DFT results

DD-RSH-CAM predicts that Ge at the Se position (Ge_Se) in rock-salt PbSe (remark: this charge state isn't settled) has a distance from the Ge atom to its nearest neighbour, Se (charge +4) of 2.52 Å, a displacement of the Ge atom from the lattice site (charge +4) of 2.39 Å, a distance from the Ge atom to its nearest neighbour, Pb (charge -2) of 2.90 Å and a displacement of the Ge atom from the lattice site (charge -2) of 0.00 Å.